PET-OMat-S (machine-learned potential) run on IrNi (space group P-3m1, No. 164) finished: formation energy = 0.09 eV atom⁻¹
PET-MAD-S 1.6 (machine-learned potential) run on AlC2W (space group P3m1, No. 156) finished: formation energy = 0.18 eV atom⁻¹
PET-OMat-S (machine-learned potential) run on AlAs4Ga2In (space group I-42m, No. 121) finished: formation energy = -0.33 eV atom⁻¹
rSCAN run on KCuP (space group P63/mmc) (remark: doubtful: it includes the strain energy of another functional's geometry) finished: formation energy = -0.30 eV atom⁻¹
PET-OMat-S (machine-learned potential) run on Al3InP4 (space group P-4m2, No. 115) finished: formation energy = -0.52 eV atom⁻¹
LDA run on Ba2BrN (space group R-3m, No. 166) (remark: doubtful: it includes the strain energy of another functional's geometry) finished: formation energy = -1.46 eV atom⁻¹
PBEsol run on antifluorite dimagnesium stannide (space group Fm-3m, No. 225) finished: formation energy = -0.22 eV atom⁻¹; vs measured: formation enthalpy -80.4 kJ/mol (298 K, derived from thermodynamic data)
PBE run on CoCuAl2 (space group Fm-3m) finished: formation energy = -0.35 eV atom⁻¹
PET-OMat-S (machine-learned potential) run on AlMoRhRu (space group P4mm, No. 99) finished: formation energy = -0.47 eV atom⁻¹
LDA run on BGaP2 (space group P3m1, No. 156) finished: formation energy = -0.13 eV atom⁻¹
PBEsol run on CuIr3 (space group Pm-3m) finished: formation energy = 0.23 eV atom⁻¹
r2SCAN run on AlNbRhRu (space group P4mm, No. 99) finished: formation energy = -0.69 eV atom⁻¹
SevenNet-l3i5 (machine-learned potential) run on 2H-GeSi finished: formation energy = 0.04 eV atom⁻¹
MACE-MPA-0 (machine-learned potential) run on Ta2TiC3 (space group I4/mmm) finished: formation energy = -0.78 eV atom⁻¹
LDA run on MgPdBi (space group F-43m) finished: formation energy = -0.50 eV atom⁻¹
MACE-MPA-0 (machine-learned potential) run on strontium digallide (SrGa2) (space group P6/mmm, No. 191) finished: formation energy = -0.51 eV atom⁻¹
PET-OMAD-S (machine-learned potential) run on Ge3C (space group P-4m2) finished: formation energy = 0.48 eV atom⁻¹
SevenNet-0 (machine-learned potential) run on InGaPAs (space group P3m1) finished: formation energy = -0.29 eV atom⁻¹
LDA+SOC run on CaCu5 (space group P6/mmm, No. 191) (remark: doubtful: it includes the strain energy of another functional's geometry) finished: formation energy = -0.11 eV atom⁻¹
PET-OMat-S (machine-learned potential) run on GePdPt (space group I-4m2, No. 119) finished: formation energy = -0.44 eV atom⁻¹
revPBE run on GeNNaO (space group R3m, No. 160) finished: formation energy = -0.09 eV atom⁻¹
r2SCAN run on C2VW (space group Pmm2, No. 25) finished: formation energy = -0.17 eV atom⁻¹
PET-OMAD-S+D3(BJ) (machine-learned potential) run on GaAl2N3 (space group P3m1) finished: formation energy = -1.25 eV atom⁻¹
LAK run on KLaO2 (space group R-3m, No. 166) (remark: doubtful: it includes the strain energy of another functional's geometry) finished: formation energy = -2.96 eV atom⁻¹